DFT results

Crystal & Space group & System & Theory & Remark & Result & lab value \\
\hline
wurtzite GaP & - & at 4 GPa & LDA & - & hole effective mass (harmonic mean over directions) 0.271 m0 & GaP (zincblende, F-43m) at ambient pressure: hole mass = 0.5 m_e (300 K) \\
tetragonal CO$_2$ & P4$_2$/mnm & - & PBEsol+D3 & doubtful & hole effective mass (harmonic mean over directions) 3.836 m0 & - \\
monoclinic Au$_2$ZnSiS$_4$ & Pc & - & N12 & - & hole effective mass (harmonic mean over directions) 0.878 m0 & - \\
monoclinic Ir$_2$I$_5$Br & Cm & - & rVV10 & doubtful & hole effective mass (harmonic mean over directions) 1.891 m0 & - \\
Ba3ZrTi2O9 & Amm2 & at 6 GPa & r2SCAN-L & doubtful & hole effective mass (harmonic mean over directions) 1.452 m0 & - \\
triclinic C$_9$H$_5$N & P$\bar{1}$ & - & r2SCAN+D3(BJ) & - & hole effective mass (harmonic mean over directions) 3.178 m0 & - \\
monoclinic C$_2$H$_6$N$_4$Se$_2$ & P2$_1$/c & - & r2SCAN+D3(BJ)-ATM & - & hole effective mass (harmonic mean over directions) 1.454 m0 & - \\
orthorhombic LuTaO$_4$ & Cmc2$_1$ & +3% axial strain along [001] at fixed cross-section & r²SCAN & - & hole effective mass (harmonic mean over directions) 2.083 m0; E$_{strain}$ 8.305 meV atom⁻¹; uniaxial tensile stress (negative in compression) 6.936 GPa & - \\
tetragonal CI$_4$ & I$\bar{4}$2m & - & rVV10 & doubtful & hole effective mass (harmonic mean over directions) 0.845 m0 & - \\
tetragonal P$_3$Cl$_{14}$Br & I4/m & - & GGA-PBEsol & doubtful & hole effective mass (harmonic mean over directions) 2.771 m0 & - \\
W3MoO12 & Cm & - & r²SCAN & doubtful & hole effective mass (harmonic mean over directions) 1.696 m0 & - \\
monoclinic Ga$_5$Al$_3$Sb$_6$As$_2$ & Cm & - & GGA-PBEsol & - & hole effective mass (harmonic mean over directions) 0.089 m0 & - \\
tetragonal SrCuSCl & P4/nmm & - & r²SCAN & - & hole effective mass (harmonic mean over directions) 1.802 m0 & - \\
trigonal InAl$_3$B$_2$N$_6$ & P3m1 & at 10 GPa & SCAN & - & hole effective mass (harmonic mean over directions) 0.979 m0 & - \\
rhombohedral Sr$_2$AsCl & R$\bar{3}$m & - & BEEF-vdW & - & hole effective mass (harmonic mean over directions) 0.690 m0; arithmetic mean of the Voigt and Reuss shear moduli 16.69 GPa; VRH Young's modulus 41.57 GPa; elastic modulus C$_{11}$ 58.53 GPa; elastic modulus C$_{12}$ 17.77 GPa & - \\
tetragonal NaCu$_2$VS$_4$ & P$\bar{4}$2m & uniaxial strain ∥ [110]: +2.4% & TM & doubtful & hole effective mass (harmonic mean over directions) 0.858 m0 & - \\
GaBNP & Cmm2 & - & rVV10 & doubtful & hole effective mass (harmonic mean over directions) 0.811 m0 & - \\
tetragonal SrAl$_2$ZrO$_6$ & P4/mmm & - & mBJ & - & hole effective mass (harmonic mean over directions) 0.942 m0 & - \\
monoclinic UCd$_2$P$_2$O$_{10}$ & C2/m & - & GGA-PBEsol & - & hole effective mass (harmonic mean over directions) 1.635 m0; arithmetic mean of the Voigt and Reuss shear moduli 35.95 GPa; VRH Young's modulus 92.61 GPa; Voigt-Reuss-Hill Poisson ratio ν$_{VRH}$ 0.288; polycrystalline longitudinal sound velocity 4.771 km s⁻¹; polycrystalline transverse sound velocity 2.603 km s⁻¹ & - \\
C2H8N2 & P21/c & at 2 GPa & HSE06+D3 & doubtful & hole effective mass (harmonic mean over directions) 1.097 m0 & - \\
trigonal Ba$_3$Mg$_4$Zn$_2$Sb$_6$ & P31m & uniaxial strain ∥ [11$\bar{2}$0]: -2.4% & GGA-PBEsol & - & hole effective mass (harmonic mean over directions) 0.182 m0; E$_{strain}$ 3.421 meV atom⁻¹; uniaxial tensile stress (negative in compression) -1.470 GPa & - \\
monoclinic Si$_2$H$_8$N$_2$ & P2$_1$/c & at 2 GPa & rVV10 & doubtful & hole effective mass (harmonic mean over directions) 2.034 m0 & - \\
In2B3N5 & I-4m2 & at 2 GPa & TASK & doubtful & hole effective mass (harmonic mean over directions) 0.528 m0 & - \\
C8H12P4 & P-1 & - & rVV10 & doubtful & hole effective mass (harmonic mean over directions) 1.253 m0 & - \\
C7H8N4Se & P21 & - & r2SCAN+rVV10 & - & hole effective mass (harmonic mean over directions) 3.313 m0 & - \\
NaSrHgBi & F-43m & -4.5% biaxial strain in the (001) plane, other dimensions held & mTASK & - & hole effective mass (harmonic mean over directions) 0.214 m0 & - \\
tetragonal Ga$_3$BP$_4$ & I$\bar{4}$2m & - & MVS & - & hole effective mass (harmonic mean over directions) 0.279 m0 & - \\
triclinic C$_4$Br$_4$S$_3$ & P$\bar{1}$ & +1.5% biaxial (010) strain at constant perpendicular cell length & r2SCAN+D3(BJ)-ATM & doubtful & hole effective mass (harmonic mean over directions) 2.994 m0 & - \\
trigonal Pb$_2$H$_3$Cl & P$\bar{3}$m1 & - & r²SCAN & doubtful: the gap is so narrow that the bands may be inverted & hole effective mass (harmonic mean over directions) 0.428 m0 & - \\
trigonal CaSn$_2$Te$_3$ & P$\bar{3}$m1 & - & LDA & - & hole effective mass (harmonic mean over directions) 0.101 m0 & - \\
tetragonal AuAlS$_2$ & I$\bar{4}$2d & - & LDA & - & hole effective mass (harmonic mean over directions) 0.409 m0 & - \\
trigonal CaBi$_2$O$_6$ & P$\bar{3}$1m & +1% biaxial strain parallel to (10$\bar{1}$0) & GGA-PBEsol & doubtful & hole effective mass (harmonic mean over directions) 3.605 m0 & - \\